Computed values

r²SCAN+rVV10 gives AgInO(AsO<sub>4</sub>) [P2<sub>1</sub>2<sub>1</sub>2<sub>1</sub>] a largest site-resolved magnetic moment of 0.40 μB, a net magnetization of 0.00 T and an E(lowest non-FM order) − E(FM) of -15 meV per magnetic atom.
r²SCAN predicts that ZnGaN<sub>2</sub> [P3m1] (spin-restricted) has an atomic volume of 12.3 Å³ per atom.
r²SCAN+rVV10 gives Cu<sub>2</sub>SnTaTe<sub>5</sub> [P-1] a ρ of 6.87 g cm⁻³, an energy relative to competing phases of 72 meV/atom, a cohesive energy per atom of 3.84 eV/atom and an electronic DOS g(E<sub>F</sub>) of 0.17 per eV per atom.
r²SCAN+rVV10 predicts that RuPSe [P21/c] has an E<sub>f</sub> of -0.71 eV/atom.
r²SCAN gives a (2-1-12) slab of Ge<sub>2</sub>TcO<sub>6</sub> [P-31m] a surface energy of 1.76 J/m2.
r²SCAN predicts that the (010) surface of Li3BP2O8 [P-1] has a surface energy of 0.51 J/m2.
AFQMC on cohesion (against r²SCAN) gives cubic boron phosphide an auxiliary-field quantum Monte Carlo correction to the cohesive energy of -0.01 eV/atom.
PBEsol gives the (01-12) surface of HfN [R-3m] a surface energy of 2.09 J/m2.